With DFT-r2SCAN, we obtain for interstitially dissolved N at the (114)[1-10] symmetric tilt boundary in C11b WSi₂ (one solute atom per 0.82 nm²) (remark: not checked against measurements) an E_seg at the most stable site, relative to a bulk WSi₂ interstitial site (negative = bound) of -2.63 eV.